Compound	Symmetry	Case	Functional	Remark	Result
Si2Ti	Cmcm, #63	free-standing 0.45 nm diameter [001] nanowire, 4 atoms per repeat, as TiSi3, 300 K, current along the wire	PBEsol on rescaled r2SCAN geometries	not checked against measurements; partly reconstructed from the ideal cut	ballistic conductance G_b 1.87 G₀; ballistic conductance per unit area 0.921 ×10¹⁵ S/m²; ballistic conductance per unit area normalised by its bulk value 2.40; conductivity relative to bulk at the same constant relaxation time 1.86; majority-spin fraction of the ballistic conductance 95 %
Si2W	I4/mmm, #139	free-standing 2 nm diameter [110] nanowire, 106 atoms per repeat, as W36Si70, 300 K, current along the wire	PBEsol on rescaled r2SCAN geometries	not checked against measurements	ballistic conductance G_b 9.30 G₀; ballistic conductance per unit area 0.231 ×10¹⁵ S/m²; ballistic conductance per unit area normalised by its bulk value 1.68; conductivity relative to bulk at the same constant relaxation time 0.488
Al2Sc	Fd-3m, #227	free-standing 1.19 nm diameter [110] nanowire, 33 atoms per repeat, as Al22Sc11, 300 K, current along the wire	DFT-r2SCAN	not checked against measurements; magnetic here, unlike the bulk, perhaps spuriously	ballistic conductance G_b 3.26 G₀; ballistic conductance per unit area 0.227 ×10¹⁵ S/m²; ballistic conductance per unit area normalised by its bulk value 0.417; conductivity relative to bulk at the same constant relaxation time 0.203; majority-spin fraction of the ballistic conductance 53 %
SiTa2	I4/mcm, #140	free-standing 0.63 nm diameter [100] nanowire, 12 atoms per repeat, as Ta8Si4, 300 K, current along the wire	RPBE on rescaled r2SCAN geometries	not checked against measurements; very sensitive to the Fermi level	ballistic conductance G_b 1.32 G₀; ballistic conductance per unit area 0.321 ×10¹⁵ S/m²; ballistic conductance per unit area normalised by its bulk value 0.800; conductivity relative to bulk at the same constant relaxation time 0.741; majority-spin fraction of the ballistic conductance 58 %